* tetragonal AgGaTe2 (P-4m2): r²SCAN+rVV10 formation energy per atom -0.27 eV atom⁻¹ [lab value: AgGaTe2 (I-42d): formation enthalpy -140.2 kJ/mol]
* orthorhombic K6Tl2TaNbO6F6 (Amm2): r²SCAN+rVV10 formation energy per atom -2.72 eV atom⁻¹
* Mo7S13 (Pmma): r²SCAN+D4 formation energy per atom -0.90 eV atom⁻¹
* CsCl-type MgRh (Pm-3m): r²SCAN+rVV10 formation energy per atom -0.44 eV atom⁻¹
* SrNb2O4 (Pbcm): DFT (r2SCAN) formation energy per atom -2.87 eV atom⁻¹
* triclinic BeCd7SnSi7As12P4 (P1): B3LYP formation energy per atom -0.20 eV atom⁻¹
* tetragonal La2Pt2O5 (P4_2/m): DFT (r2SCAN) formation energy per atom -2.38 eV atom⁻¹
* BaZn3(NH2)3ClF4 (P1): hybrid DFT (HSE06) formation energy per atom -1.38 eV atom⁻¹
* Ra2MgH2S2 (I4/mmm): hybrid DFT (HSE06) formation energy per atom -1.31 eV atom⁻¹
* MnGaN2 (I-42d): DFT (r2SCAN) formation energy per atom -0.43 eV atom⁻¹
* Ba32Ga12O (P1): r²SCAN+rVV10 formation energy per atom -0.39 eV atom⁻¹
* trigonal Mg6Al2O9 (P-31m): DFT (r2SCAN) formation energy per atom -3.01 eV atom⁻¹
* bonaccordite (Ni2FeO2(BO3)): r²SCAN+U formation energy per atom -1.80 eV atom⁻¹
* tetragonal Fe4BP2 (I4/mcm): DFT (r2SCAN) formation energy per atom -0.21 eV atom⁻¹
* tetragonal BaCu4O4 (P4/nbm): DFT (r2SCAN) formation energy per atom -1.11 eV atom⁻¹
* hexagonal In2Nb6P3S6 (P-62m): DFT (r2SCAN) formation energy per atom -1.09 eV atom⁻¹